Computed values

Task: estimate the DFT-PBEsol result for a neutral phosphorus vacancy (site 1 of 4) in InGa5P6 (No. 25) (periodic cell with 24 atoms) (remark: doubtful).
Answer: net spin moment of the cell 0.202 μB and largest spin moment on one atom 0.021 μB

Q: What does TM give for Sn substituting for Ga in Y3GaS6 (Cmc21) (1 in 4)?
A: The net spin moment of the cell is 1 μB and the largest spin moment on one atom is 0.195 μB.

Q: What does DFT-PBEsol give for an antimony-on-silicon substitution in Cu2CdSiS4 (No. 31) (1/4 substitution)?
A: The net spin moment of the cell is 0.922 μB and the largest spin moment on one atom is 0.127 μB.

Task: estimate the DFT-PBEsol result for a neutral Te-on-Sb antisite (next to 2 Se and 4 Te) in a sheet of Sb2SeTe2 (20-atom cell) (remark: doubtful).
Answer: net spin moment of the cell 0.330 μB and largest spin moment on one atom 0.077 μB

Q: What does WC give for W substituting for Cu in CuBC4N4 (P-43m) (1 in 4)?
A: The net spin moment of the cell is 1 μB and the largest spin moment on one atom is 0.267 μB.

Q: What does rev-vdW-DF2 give for a bromine-on-oxygen substitution (site 4 of 4) in C2HO2 (No. 11) (1/16 substitution)?
A: The net spin moment of the cell is 1 μB and the largest spin moment on one atom is 0.257 μB.

Q: What does DFT-PBEsol give for a neutral strontium vacancy in NaSrBO3 (sodium strontium orthoborate) (No. 14) (periodic cell with 48 atoms)?
A: The net spin moment of the cell is 1.996 μB and the largest spin moment on one atom is 0.125 μB.

Task: estimate the DFT-PBEsol result for an antimony-on-sulfur substitution (site 1 of 2) in GaPO2S2 (No. 1) (1/12 substitution).
Answer: net spin moment of the cell 1 μB and largest spin moment on one atom 0.302 μB

Task: estimate the DFT-HSE06 result for a neutral scandium vacancy in a sheet of Sc2CF2 (periodic cell with 35 atoms) (remark: doubtful).
Answer: net spin moment of the cell 1 μB

Task: estimate the DFT-PBEsol result for an indium-on-cadmium substitution (site 1 of 2) in ordered Mg0.25Cd0.75Te (No. 121) (1/12 substitution) (remark: doubtful).
Answer: net spin moment of the cell 0.500 μB and largest spin moment on one atom 0.114 μB

Q: What does r2SCAN+rVV10 give for a sulfur-on-bromine substitution in BeCu2Br4 (No. 121) (1/20 substitution)?
A: The net spin moment of the cell is 1 μB and the largest spin moment on one atom is 0.212 μB.

Task: estimate the rVV10 result for an antimony-on-molybdenum substitution in WMoS2Te2 (No. 160) (1/4 substitution) (remark: doubtful: the moment doesn't fit the electron count, so bands are partly filled on this k-mesh).
Answer: net spin moment of the cell 0.556 μB and largest spin moment on one atom 0.072 μB

Q: What does DFT-r2SCAN give for a germanium-on-phosphorus substitution (site 1 of 6) in In4Ga3P6As (No. 160) (1/18 substitution) (remark: doubtful: the moment doesn't fit the electron count, so bands are partly filled on this k-mesh)?
A: The net spin moment of the cell is 0.551 μB and the largest spin moment on one atom is 0.057 μB.

Q: What does DFT-PBEsol give for an iodine-on-selenium substitution (4-fold site) in CsCeCdSe3 (No. 63) (1/18 substitution) (remark: doubtful: the moment doesn't fit the electron count, so bands are partly filled on this k-mesh)?
A: The net spin moment of the cell is 6.75 μB and the largest spin moment on one atom is 1.062 μB.

Task: estimate the DFT-PBEsol result for a boron-on-silicon substitution (site 2 of 3) in TiSi3O8 (No. 143) (1/9 substitution).
Answer: net spin moment of the cell 1 μB and largest spin moment on one atom 0.175 μB

Q: What does DFT (LDA) give for a neutral arsenic vacancy (site 3 of 4) in Al3PAs2 (No. 6) (periodic cell with 48 atoms)?
A: The net spin moment of the cell is 1 μB and the largest spin moment on one atom is 0.371 μB.

Task: estimate the MS1 result for a neutral aluminum vacancy (site 1 of 2) in Ga2AlP3 (No. 8) (periodic cell with 36 atoms).
Answer: net spin moment of the cell 3 μB and largest spin moment on one atom 0.290 μB

Task: estimate the DFT (LDA) result for neutral antisite platinum on the sulfur sublattice (next to 3 Mn) in Mn3PtS8 (No. 166) (periodic cell with 24 atoms).
Answer: net spin moment of the cell 18 μB and largest spin moment on one atom 3.028 μB

Task: estimate the N12 result for a neutral H interstitial in K2NaIrCl6 (I4/m) (30-atom cell).
Answer: net spin moment of the cell 1 μB and largest spin moment on one atom 0.548 μB

Task: estimate the DFT-r2SCAN result for a tin-on-cobalt substitution in Mg2CrCo3S8 (No. 166) (1/6 substitution) (remark: not the ground state).
Answer: net spin moment of the cell 7 μB and largest spin moment on one atom 2.821 μB

Q: What does Hartree-Fock give for Si substituting for N in CaMg2N2 (P-3m1) (1 in 12)?
A: The net spin moment of the cell is 1 μB and the largest spin moment on one atom is 0.306 μB.

Q: What does DFT (LDA) give for Hf substituting for W in hexagonal WO3 (P6/mmm) (11.1% Hf) (remark: doubtful: the cells may be in different spin or electronic states, so their differences needn't come from the stated change)?
A: The net spin moment of the cell is 0.013 μB and the largest spin moment on one atom is 0.001 μB.

Task: estimate the DFT-PBEsol result for a neutral nitrogen vacancy (next to 2 Ge and 2 Si) in SnGe2Si3N8 (No. 44) (periodic cell with 28 atoms) (remark: doubtful).
Answer: net spin moment of the cell 0.121 μB and largest spin moment on one atom 0.015 μB

Q: What does DFT-r2SCAN give for O substituting for F in LuF3 (Pm-3m) (1 in 24)?
A: The net spin moment of the cell is 1 μB and the largest spin moment on one atom is 0.842 μB.